Calculated properties

Formula, Case, Functional, Remark, Result
the reaction SiH3CH3* → CH3* + SiH3* on Si-terminated NbSi2(10-12) precovered with 5.2 I per nm², 1.53 nm² cell, rev-vdW-DF2, "the surface itself rearranges; the layer rearranges into a higher form than its reference, and a lower one may exist; a lower path, on which other bonds change too, may exist", "dTS(C-Si), breaking bond 2.16 Å; absolute value of the transition-state imaginary frequency, frozen slab 209 cm-1; net Bader charge on the adsorbate in the activated complex -0.69 e; ZPVE correction to the forward barrier height -0.05 eV"
α-cristobalite SiO2(101) with 4.9 Cl per nm², "etch step (*O)2SiCl2 + HCl(g) → (*O)SiCl3 + *OH (HCl breaking the Si-O back bond; once the site has reacted with 1 HCl), 1.63 nm² cell", transition-state theory on HSE06-D3(BJ)//r2SCAN+rVV10 with a ωB97M-V cluster correction, r2SCAN+rVV10 missed its lab check on barriers, "log10 reaction rate (s⁻¹ per free site, from gas, 1 Torr, 25 °C) -25.3; log10 reaction rate (s⁻¹ per free site, from gas, 1 Torr, 250 °C) -13.7; log10 reaction rate (s⁻¹ per free site, from gas, 1 Torr, 600 °C) -7.4; log10 of the elementary-step rate constant in s⁻¹ from the adsorbed state at T = 25 °C -18.1"
bare Pt(111) slab, "Ni atom (in C3NiO3; bonded to 3 C, and to 3 Pt of the surface) of the adsorbed product of the step Ni(CO)4 → Ni(CO)3* + CO*, coverage 0.94 per nm²", PBEsol ΔSCF on r2SCAN+rVV10 geometries, not checked against measurements; the program warned about the relaxation's electronic state; the product may have lower forms; less sure for a transition metal in a compound, Ni 2p3/2 BE shift from Ni with 4 bonded C neighbors in Ni(CO)4 vapor (WF of the adsorbate-free surface added) -2.67 eV
clean Si0.5Ge0.5(100)-p(2×2) with buckled dimers, "surface Si atom (bonded to Si and 2 Ge, and to I of the adsorbate; 0.7 Å below the adsorbate-free surface's top heavy atom) beside intact adsorbed SiH2I2, coverage 0.82 per nm²", HSE06 ΔSCF on r2SCAN+rVV10 geometries, "its lab check passed, but had no case like this; one random arrangement of the alloy; at best metastable, as a reacted form is lower", "Si 2p3/2 core ionization energy (relative to the vacuum level of the surface with no adsorbate, calibrated using one experimental peak) 104.82 eV; silicon 2p3/2 core-electron binding energy shift (ΔCEBE) from the same level in the substrate 0.60 eV"
interfacial Re at coincident Mo(110)/Ti(0001), "one solute atom per 1.05 nm², matched at 15:14 surface cells, rotated by 0.4°, Ti strained by 1.4% and -0.6%", PBEsol, "the same calculation in r2SCAN missed its lab check; an idealized interface, with no sites tried inside the Ti; the partner has distorted; a lower, rearranged form isn't counted; may depend strongly on the coverage", "Rice-Wang change in work of separation per solute atom, solute on the Mo fracture surface (negative if embrittling) 1.69 eV"
cubic indium oxide, "vacancy-Ga pair (V_In–Ga_In), on the In site with 6 O neighbours at a mean 2.18 Å and the In site with 6 O neighbours at a mean 2.19 Å, net spin 1 μB at charge -2 and 0 μB at charge -3, in a metastable form at charge -2", DD-r2SCAN, one charge is never the lowest (negative U), (3-/2-) defect level above the top of the valence band 2.29 eV; (3-/2-) defect level below the bottom of the conduction band 1.23 eV
S migration along the Σ9 (114)[1-10] symmetric tilt GB of bcc Mo, -, RPBE, the same calculation in r2SCAN missed its lab check; may depend on the cell's width, Em of the S interstitial/interstitialcy along [22-1] 2.93 eV
gas-phase addition reaction of WO2Cl2 with HBr giving WO(OH)BrCl2, -, r2SCAN-D4//ωB97X-D3(BJ), not checked against measurements, enthalpy of reaction at 298 K -40.9 kJ/mol